Within TASK on r²SCAN geometries, SnO2 (P42/mnm) with Ce on 3.12% of the Sn sites (8.6×10²⁰ cm⁻³) (periodic array of neutral dopants, at the undoped r2SCAN lattice, no spin-orbit coupling) (remark: not checked against measurements) is found to have a mean energy of the Ce f level in the conduction band (above the valence band edge) of 3.08 eV, a bottom of the Ce f level in the conduction band (above the valence band edge) of 2.67 eV, a top of the Ce f level in the conduction band (above the valence band edge) of 3.59 eV, a filling of the Ce f level in the conduction band of 0.0 % and a share on Ce of the Ce f level in the conduction band of 92 %.